Calculated properties

crystal & space group & case & method & remark & result \\
\hline
4H-carborundum & #186 & Si$_{i}$, ground-state configuration in each charge state & hybrid DFT (HSE06) & not checked against measurements & defect level E(0/-2) − E$_v$, hydrostatic strain with ΔV/V₀ = +1.5% 3.091 eV; ε(0/-2) − E$_{VBM}$ at +2% biaxial (001) strain 2.707 eV; Fermi level above E$_V$ at which the stable charge state changes between 0 and -2, for the lowest-energy defect orientation at +1% strain under uniaxial stress along [100] 3.015 eV \\
AlH(N(CH3)3) adsorbed on Al-terminated θ-CuAl2(001) & - & - & rev-vdW-DF2 & - & d$_{min}$(Al–Cu), adsorbate Al to surface Cu 2.61 Å; nearest-neighbor distance from adsorbate Al to surface Al 2.67 Å; d$_{min}$(H–Al), adsorbate H to surface Al 1.76 Å; Al-N bond length of the adsorbed species 2.12 Å; C-N bond length of the adsorbed species 1.48 Å; Al-H bond length of the adsorbed species 1.78 Å \\